Calculated properties

BiGeF7 in P2_1, #4 | DFT (r2SCAN) | ω_LO,max: 675 1/cm